Simulation summary

1. HfRuRhAl [F-43m, #216]: HSE06 (remark: doubtful: it includes the strain energy of another functional's geometry) ΔE_f -1.24 eV atom⁻¹
2. TaTiW [Imma, #74]: SCAN (remark: doubtful: it includes the strain energy of another functional's geometry) ΔE_f 0.00 eV atom⁻¹
3. Re4CoNiSn6 [Immm, #71]: PBEsol ΔE_f 0.19 eV atom⁻¹
4. MoGaOBr4 [C2, #5]: rVV10 ΔE_f -1.14 eV atom⁻¹
5. ordered Ca2Si0.5Ge0.5 [R-3m, #166]: PET-OMAD-S (machine-learned potential) ΔE_f -0.54 eV atom⁻¹
6. WTiMo2Te8 [Pmm2]: rVV10 ΔE_f -0.19 eV atom⁻¹
7. BaSrZnCd3Al2Si2 [P1]: optB88-vdW (remark: doubtful: it includes the strain energy of another functional's geometry) ΔE_f -0.30 eV atom⁻¹
8. Mg3Y2Zr [P4/mmm, #123]: r2SCAN ΔE_f -0.04 eV atom⁻¹
9. ordered PbZnS1.5Te0.5 [P3m1, #156]: r2SCAN ΔE_f -0.57 eV atom⁻¹
10. CaScSb [I4/mmm, #139]: LDA ΔE_f -0.91 eV atom⁻¹
11. ordered In0.5Al0.5Sb0.25As0.75 [Cm, #8]: r2SCAN ΔE_f -0.43 eV atom⁻¹
12. ordered Sr2.5Ca0.5GeO [I4/mmm, #139]: HSE06 ΔE_f -1.47 eV atom⁻¹
13. GeP2 [Pa-3]: r2SCAN ΔE_f 0.08 eV atom⁻¹
14. LaMo2Si2C [P4/mmm, #123]: PBEsol ΔE_f -0.55 eV atom⁻¹
15. diindium pentatelluride [I4/m, #87]: r2SCAN ΔE_f -0.33 eV atom⁻¹; vs measured: In2Te5 (phase not stated): formation enthalpy -175.3 kJ/mol (298.15 K)
16. Ti2AgCu [P4mm, #99]: PET-MAD-S 1.6 (machine-learned potential) ΔE_f -0.08 eV atom⁻¹
17. ordered Ga0.8Al0.2Sb0.8As0.2 [I-4m2, #119]: MS0 ΔE_f -0.18 eV atom⁻¹
18. FrFeF6 [R-3m, #166]: r²SCAN+rVV10 ΔE_f -2.41 eV atom⁻¹
19. LaPdZnPb2 [I-4m2, #119]: WC ΔE_f -0.36 eV atom⁻¹
20. In3Ga2B2P7 [R3m, #160]: MS1 (remark: doubtful: it includes the strain energy of another functional's geometry) ΔE_f -0.03 eV atom⁻¹
21. YZrSnC [P-3m1, #164]: r²SCAN+SOC ΔE_f -0.78 eV atom⁻¹
22. Ag3Cd2BiO6 [C2/m]: LAK (remark: doubtful: it includes the strain energy of another functional's geometry) ΔE_f -0.94 eV atom⁻¹
23. ditungsten nitride [Pmmn, #59]: r²SCAN+SOC ΔE_f -0.17 eV atom⁻¹; vs measured: W2N (face-centred cubic, Fm-3m): formation enthalpy -17.2 kcal/mol
24. Mg3GeO [Pm-3m]: HSE06 ΔE_f -1.12 eV atom⁻¹